Simulation summary

| formula | space group | method | total magnetic moment per atom [Bohr magnetons per atom] |
|---|---|---|---|
| type-VIII clathrate Sn | - | r²SCAN+rVV10 | 0.00 |
| Ni₂Fe₇ | P-3m1 | r2SCAN | 2.37 |
| RbCuTiO3 | Cmcm | r²SCAN+rVV10 | 0.00 |
| Au₇Sr₄ | P2/m | r²SCAN+rVV10 | 0.00 |
| Na₂BN | Imm2 | r2SCAN | 0.00 |
| ordered ThTe₀.₅Se₁.₅ | Pmn2₁ | r²SCAN+rVV10 | 0.00 |
| Nb₃GaO₉ | Pc | r2SCAN | 0.00 |
| MoW₂ZrScC₅ | P6₃mc | r2SCAN | 0.00 |
| KGe₂As₃O₁₂ | R-3 | PBEsol | 0.00 |
| ordered PtAs₀.₅P₁.₅ | R-3 | r²SCAN+rVV10 | 0.00 |
| KBiNiO3 | P21/m | r2SCAN | 0.00 |
| ordered In₀.₅GaAl₀.₅O₃ | Pbcn | r2SCAN | 0.00 |